First-principles data

Nb2CoB2 (Immm) was studied in DFT-r2SCAN, where its G equals 181 GPa, its modulus of elasticity in tension equals 441 GPa, its Poisson ratio equals 0.22, its ρ equals 7.99 g cm⁻³, its B equals 259 GPa and its AU equals 0.12.